First-principles data

* scandium aluminum boride (ScAl$_{2}$B$_{6}$) (space group P6/mmm, no. 191), spin-orbit: if heavy: r2SCAN resistivity at 300 K of a square wire 8 nm wide in r2SCAN, with any correction for spin-orbit coupling 18.1 μΩ cm
* BaZn$_{13}$ intermetallic (space group Fm$\bar{3}$c, no. 226): r2SCAN resistivity at 300 K of a square wire 8 nm wide in r2SCAN, with any correction for spin-orbit coupling 66.0 μΩ cm, Drude lifetime of the electrons at 300 K in r2SCAN, with any correction for spin-orbit coupling 18.7 fs, phonon-limited resistivity at 77 K by Ziman's formula 3.49 μΩ cm, plasma energy in r2SCAN, with any correction for spin-orbit coupling 3.58 eV, rise of the phonon-limited resistivity with temperature at 300 K in r2SCAN, with any correction for spin-orbit coupling 0.355 % per K, ratio of the highest to the lowest resistivity by direction in r2SCAN, with any correction for spin-orbit coupling 1.00
* β-ZrSi (space group Cmcm), spin-orbit: if heavy: r2SCAN resistivity at 300 K of a square wire 8 nm wide in r2SCAN, with any correction for spin-orbit coupling 32.4 μΩ cm
* aluminum boride (AlB$_{2}$) (space group P6/mmm, no. 191), spin-orbit: if heavy: r2SCAN resistivity at 300 K of a square wire 8 nm wide in r2SCAN, with any correction for spin-orbit coupling 12.5 μΩ cm
* magnesium titanium aluminum boride (Mg$_{2}$TiAlB$_{8}$) (space group P6/mmm, no. 191), spin-orbit: if heavy: r2SCAN resistivity at 300 K of a square wire 8 nm wide in r2SCAN, with any correction for spin-orbit coupling 17.0 μΩ cm
* ZrNbCuSi2As2 (space group P4/nmm), spin-orbit: if heavy: r2SCAN resistivity at 300 K of a square wire 8 nm wide in r2SCAN, with any correction for spin-orbit coupling 67.6 μΩ cm
* Co3Ge2Si (space group P-6), spin-orbit: if heavy: r2SCAN resistivity at 300 K of a square wire 8 nm wide in r2SCAN, with any correction for spin-orbit coupling 4.2 μΩ cm
* MgRhIn intermetallic (space group P$\bar{6}$2m, no. 189): r2SCAN resistivity at 300 K of a square wire 8 nm wide in r2SCAN, with any correction for spin-orbit coupling 20.6 μΩ cm, Drude lifetime of the electrons at 300 K 13.4 fs, phonon-limited resistivity at 77 K by Ziman's formula in r2SCAN, with any correction for spin-orbit coupling 2.34 μΩ cm, plasma energy in r2SCAN 5.38 eV, rise of the phonon-limited resistivity with temperature at 300 K in r2SCAN, with any correction for spin-orbit coupling 0.353 % per K, ratio of the highest to the lowest resistivity by direction in r2SCAN, with any correction for spin-orbit coupling 2.73